Compound & Case & Theory & Remark & Result \\
\hline
the aqueous cleavage of the Si-Sb bond of SiH2(OH)-SbH2 (a cluster model of antimony-doped silicon) by OH⁻ with N(CH3)4⁺ & 3 further explicit waters, etchant at 1 mol/L, its parts already together, direct path with no adduct & PBE0-D3(BJ)/SMD//B3LYP-D4 & this method missed its lab check; the change with temperature is unreliable & base-10 logarithm of the per-bond Eyring rate in s⁻¹ at 80 °C and a pre-associated etchant concentration of 1 mol L⁻¹ 4.3 \\
aqueous reaction of water with the InAs model cluster In(OH)$_{2}$(H$_{2}$O)-AsH$_{2}$ that breaks the In–As bond & 3 further explicit waters, in pure water, hydrolysis & PBE0-D3(BJ)/SMD//B3LYP-D4 & this method missed its lab check; the metal has fewer neighbors than in many solids, so may react far more easily than its film; the metal may hold too few waters; ωB97M-V's barriers on metals are below measured ones & per-bond log10 TST rate (rate in s⁻¹) in water alone at T = 25 °C -2.9 \\
acid-assisted Si–H hydrolysis of Si(OH)$_{3}$-H in water (acid: H$_{3}$O⁺) & 3 further explicit waters, etchant at 1 mol/L, associative path & LC-ωPBE-D3(BJ)/SMD//B3LYP-D4 & this method missed its lab check; the change with temperature is unreliable; probably too high, as the hydronium must stay beside the bond & log10 k (Eyring, per bond, k in s⁻¹, 80 °C, 1 M etchant) -6.8; log10 k (Eyring, per bond, k in s⁻¹, 160 °C, 1 M etchant) -4.9 \\
the aqueous cleavage of the Si-N bond of SiF3-NHSi(NH2)3 (a cluster model of silicon nitride) by F⁻ & 3 further explicit waters, etchant at 1 mol/L, associative path & r2SCAN-D4/SMD//B3LYP-D4 & this method missed its lab check; the change with temperature is unreliable; ωB97M-V's Si-N barriers are far below those from measured etch rates & log10 k (Eyring, per bond, k in s⁻¹, 80 °C, 1 M etchant) 5.9 \\
the aqueous cleavage of the Si-Si bond of SiF3-SiH2CH3 (a cluster model of carbon-doped silicon) by HF & 3 further explicit waters, etchant at 1 mol/L, associative path & ωB97M-V/C-PCM//B3LYP-D4 & this method missed its lab check; the change with temperature is unreliable & log10 k (Eyring, per bond, k in s⁻¹, 80 °C, 1 M etchant) -8.3 \\
H$_{2}$O$_{2}$-induced Ge–Ge bond oxidation in a Ge(OH)F$_{2}$-GeH$_{3}$ cluster modeling elemental Ge under aqueous conditions & 3 further explicit waters, etchant at 1 mol/L, multistep oxidation & r2SCAN-D4/SMD//B3LYP-D4 & this method missed its lab check; the change with temperature is unreliable; B3LYP-D4 and ωB97M-V disagree, so the saddle may be misplaced; a lower path may exist; ωB97M-V's barriers for Ge and SiGe are far above those from measured etch rates & log10 k (Eyring, per bond, k in s⁻¹, 80 °C, 1 M etchant) 0.6 \\
aqueous-phase oxidation by H$_{2}$O$_{2}$ of the Si-H bond in silicon modeled as a SiH(SiH$_{3}$)$_{2}$-H cluster & no further explicit waters, etchant at 1 mol/L, one-step oxidation & DLPNO-CCSD(T)/CBS//B3LYP-D4 plus ωB97M-V/SMD solvation & this method missed its lab check; the change with temperature is unreliable; another saddle is lower in this method & log10 k (Eyring, per bond, k in s⁻¹, 80 °C, 1 M etchant) -14.6 \\
GeH$_{3}$-SiH$_{3}$ + NH$_{4}$⁺/F⁻ (aqueous Ge–Si cleavage, SiGe cluster model) & 3 further explicit waters, etchant at 1 mol/L, its parts already together, direct path with no adduct & ωB97M-V/C-PCM//B3LYP-D4 & this method missed its lab check; the change with temperature is unreliable; rough, as its top isn't a saddle; ωB97M-V's barriers for Ge and SiGe are far above those from measured etch rates & base-10 logarithm of the per-bond Eyring rate in s⁻¹ at 80 °C and a pre-associated etchant concentration of 1 mol L⁻¹ -14.0 \\